Crystal & Space group & Functional & n_max − n_min & Refractive index (RI) \\
\hline
tetragonal Cl1 Cs2 F3 Pb1 & I4mm & r2SCAN, of the electrons alone, at long wavelengths & 0.001 & 1.623 \\